First-principles data

* ScNbO4 (I-4m2): PBEsol (remark: doubtful) mh* (harmonic average over directions) 2.056 m0
* NaLaO2 (R-3m), (11-20) slab, t_film = 5.4 Å: SCAN electron affinity (EA) 1.25 eV
* ordered Mg0.5Zn0.5 (Pmmn): PET-OMat-S (machine-learned potential) average volume per atom 18.5 Å^3/atom
* fluorite CaF2: HSE06@PBE theoretical band gap 9.23 eV; vs lab value: band gap = 12.1 eV
* MgAg3, (100) thin film, ≈8-Å-thick layer: LDA (remark: doubtful) mean density of states in a window of roughly ±0.2 eV centred on EF 0.316 states/eV per atom
* ordered Sn0.125Ge0.75Si0.125 (P3m1): r²SCAN+rVV10 mean density of states in a window of roughly ±0.4 eV centred on EF 0.060 states/eV per atom
* ZnSiN2 (R3m), carbon-on-nitrogen substitution (CN) (next to 1 Si), ε_biaxial = -1.2%, strain plane (0001) in the ordered-cell basis, doping level 1/14: PBEsol total spin magnetic moment of the cell 0.908 μ_B, maximum local spin moment 0.181 μ_B
* Hf2Zr2SnS10 (P-3m1): PBE+D3(BJ) lattice parameter a 3.626 Å, c 28.77 Å